Task: estimate the r²SCAN with HSE06 band edges result for a F substitutional on S in Y<sub>4</sub>Si<sub>2</sub>O<sub>7</sub>S<sub>3</sub> (I4<sub>1</sub>/amd) (4a site (0, 0.75, 0.12), most favorable growth conditions for the defect).
Answer: formation energy with Fermi level in mid gap -0.09 eV

Task: estimate the r²SCAN+rVV10 with HSE06 band edges result for a Li substitutional on Cd in AgCdInSe<sub>3</sub> (Cm) (defect formation energy minimized over growth conditions) (remark: further charges may be stable).
Answer: formation energy with Fermi level in mid gap 0.36 eV